DFT results

Compound & Symmetry & Case & Method & Remark & Result \\
\hline
V$_{2}$TaMoSi$_{4}$ (vanadium tantalum molybdenum silicide) & Pmm2, no. 25 & - & SevenNet-l3i5 (machine-learned potential) & doubtful: it relaxed to a cell whose proportions differ from the given one's by over 8% & volume per atom 14.4 Å3/atom \\
PdBrCl & Cc, no. 9 & +2% uniaxial strain along [100], other dimensions held & rev-vdW-DF2 & - & hole effective mass m$_{h}$* harmonically averaged over directions 1.890 mₑ; E(ε) − E(0) 0.513 meV atom⁻¹; longitudinal stress in uniaxial tension (+) or compression (−) 0.509 GPa \\